DFT results

## Zn2GeSiN4 (space group P21), N vacancy, site 2a at 0.44 0.87 0.39, in equilibrium with the phases into which the crystal would decompose
r2SCAN with HSE06 band edges results
remark: further charges may be stable
formation energy with Fermi level in mid gap: 1.67 eV

## ScV2O6 (scandium vanadium oxide) (space group Cm), (010) slab, ScV2O6 termination above ScV2O6, from the bulk band edges
HSE06 results
ionization potential: 7.16 eV

## GaAs (gallium monoarsenide), interstitial Zr (Zr_i) diffusion, q=+1, unpaired electrons: 3
RPA+ on r2SCAN's orbitals results
remark: If the spin changes on the way, to 1 unpaired electrons, the barrier in r2SCAN could be as low as 1.26 eV
migration barrier (in all three dimensions): 2.16 eV

## CoSeO4·5H2O(01-1) slab (space group P-1), H (out of OH3) termination above H (out of OH), O, half a plane of O, H, H, half a plane of O, O (out of OH), SeH, OH2 (out of OH3) and H, from the bulk band edges
r2SCAN+U+rVV10 results
ionization potential: 6.35 eV